Crystal  Case  Theory  Remark  ¹⁷O C_Q [MHz]
a-InGaZnO4 obtained at a quenching rate of 3 K ps⁻¹  O atom (bonded to 3 In and 1 Zn; 2.91 Å from the defect) at interstitial H (charge -1; as H on metal; nearest metals In at 1.9 Å, Zn at 1.9 Å, Zn at 2.5 Å, In at 3.2 Å and In at 3.3 Å)  LAK on r2SCAN geometries  such values missed their lab check; a learned potential made the glass; usually not the lowest form at this charge; includes a lasting rearrangement of the glass; the sign means little, as η is near 1  2.15